polar orthorhombic hafnium dioxide [Pca21, #29], complex of F replacing O and Si replacing Hf (FO–SiHf), charge 0, spin 1/2, on the O site with 3 Hf at a mean 2.10 Å, about C1 symmetry, nucleus: O with 1 Si at 1.72 Å and 3 Hf at 2.27 to 2.33 Å, 1.72 Å from the atom with the most spin by r2SCAN on HSE06 geometries (remark: this charge is never the stable one; the electron may be partly the host's own) -> C_Q(¹⁷O) -2.87 MHz, Voronoi atomic spin population ρ 0.051 electrons